Computed values

## Al₅InAs₃Sb₃ (space group P3m1, No. 156)
HSE results
heat of formation: -0.38 eV per atom

## SnGe₃ (space group P4̄m2, No. 115)
r²SCAN results
volume per atom: 25.8 A^3/atom

## TiRb₂F₆ (space group Fm3̄m, No. 225)
B3PW91 results
computed minimum vertical band gap: 7.507 eV
median optical excitation energy: 15.49 eV

## hcp Pb (space group P63/mmc), started as hcp
GGA-PBEsol results
speed of sound (shear waves, polycrystal): 1.079 km/s
Debye temperature Θ_D from the average sound velocity: 117.0 K
experimental value: Pb (Fm-3m): transverse speed of sound 0.7 km/s (isotropic); Pb (phase not stated): Debye temperature 88 K (14 to 573 K, calorimetric, mean value fitted over temperature range)

## W₂VN₃ (space group R32, No. 155)
PBEsol+DMFT results
computed E_gap: 0.00 eV

## hexagonal ZnS, -2.4% uniaxial strain along [11-20]
optB88-vdW results
computed E_gap: 2.08 eV
experimental value: unstrained ZnS (2H, P63mc): band gap 3.91 eV (2 K, gap at Gamma)

## PtCu (space group P4mm)
BLYP results
near-Fermi-level density of states (DOS, window half-width ≈ 0.2 eV): 0.872 states/eV per atom

## NbTi (space group I4/mmm, No. 139)
r2SCAN+SOC results
volume per atom: 17.6 A^3/atom

## Pt₃Ru (space group Pmmm, No. 47)
r²SCAN results
remark: doubtful
average electron speed at the Fermi level: 3.482 10⁵ m/s

## Al₃GaAs₂PSb (space group Pm, No. 6), +1% biaxial strain in the (001) plane
GGA-PBEsol results
remark: without LO-TO splitting
maximum zone-center phonon frequency (no LO-TO splitting): 401 cm-1

## RuW₂NbN₄ (space group P3m1, No. 156)
PET-MAD-S 1.6 (machine-learned potential) results
compression modulus: 272 GPa

## GaAl₃In₂As₄P₂ (space group Cm, No. 8)
HSE results
shortest P–X distance (X in the first shell): 2.446 Å
largest P–ligand distance in the first coordination shell: 2.559 Å

## BiSnCaBa (space group Pmmm, No. 47)
rev-vdW-DF2 results
remark: without LO-TO splitting
maximum zone-center phonon frequency (no LO-TO splitting): 137 cm-1

## SrCaCd2 (space group Fm-3m)
HSE results
compression modulus: 27 GPa

## Al₆PdSc₂ (space group P3̄m1, No. 164)
rSCAN results
computed E_gap: 0.00 eV

## AlIn₃Te₆ (space group R3, No. 146)
DFT-LDA results
heat of formation: -0.26 eV per atom

## TiZn2Ga (space group P4/mmm), on the lattice of VZn2Ga
r²SCAN results
in-plane ρλ product: 12.87 10⁻¹⁶ Ω m²
ρλ product along [001]: 16.97 10⁻¹⁶ Ω m²

## Al₂PdIr₂FeTi₂ (space group P4̄m2, No. 115), +1% biaxial strain in the (001) plane
AM05 results
magnetic moment: 0.07 μB/atom

## Mg5SSe4 (space group R3m)
r2SCAN+D3(BJ)-ATM+SOC results
computed minimum vertical band gap: 3.272 eV

## MgSrSF₂ (space group P4mm, No. 99)
r²SCAN results
remark: without LO-TO splitting
maximum zone-center phonon frequency (no LO-TO splitting): 391 cm-1

## Pd₅CoGeSi₂ (space group Amm2, No. 38)
GGA-PBEsol results
volume per atom: 13.7 A^3/atom

## half-Heusler RhZrSb
PET-OMat-S+D3(BJ) (machine-learned potential) results
volume per atom: 20.4 A^3/atom

## CaSe (space group F4̄3m, No. 216)
r²SCAN results
highest Γ-point phonon frequency of the simulation cell: 225.7 cm-1

## TaLuSe₄ (space group P2/c, No. 13)
BEEF-vdW results
minimum optical phonon frequency ω_min at the Γ point (imaginary modes negative): 29.00 cm-1

## Al₂PtTi (space group P4/mmm, No. 123)
GGA-PBEsol results
near-Fermi-level density of states (DOS, window half-width ≈ 0.2 eV): 0.514 states/eV per atom
average electron speed at the Fermi level: 4.681 10⁵ m/s
Hill-averaged shear modulus G_H: 77.13 GPa
Young's modulus (Voigt–Reuss–Hill average): 199.4 GPa
C11: 250.2 GPa
C12: 118.1 GPa

## Pt₂B (space group Fm3̄m, No. 225)
DFT-LDA results
near-Fermi-level density of states (DOS, window half-width ≈ 0.2 eV): 0.236 states/eV per atom
average electron speed at the Fermi level: 11.52 10⁵ m/s
ΔE relative to Pnnm: 29.15 meV per atom

## Rh₂Ru₄NbTa (space group P4/mmm, No. 123)
PET-OMat-S (machine-learned potential) results
volume per atom: 14.8 A^3/atom

## AlAg₈ (space group I4/mmm, No. 139), +3% biaxial strain in the (110) plane, other dimensions held
r²SCAN results
minimum optical phonon frequency ω_min at the Γ point (imaginary modes negative): 64.36 cm-1

## MgCu₂Cl₄ (space group P4̄2m, No. 111)
GGA-PBEsol results
heat of formation: -1.02 eV per atom

## ZnNiHf₄ (space group Cmmm, No. 65)
HSE results
volume per atom: 19.0 A^3/atom

## CdMgS₂ (space group R3m, No. 160), +1% uniaxial strain along [0001]
HSE results
computed E_gap: 2.93 eV

## SnTiS2Se2 (space group P3m1), at 4 GPa
r2SCAN+rVV10 results
unit-cell edge length a: 3.572 Å
unit-cell parameter c: 22.75 Å
crystallographic density D_x: 5.136 g/cm3
average nearest-neighbour interatomic distance: 2.521 Å
shortest S–X distance (X in the first shell): 2.421 Å
largest S–ligand distance in the first coordination shell: 2.542 Å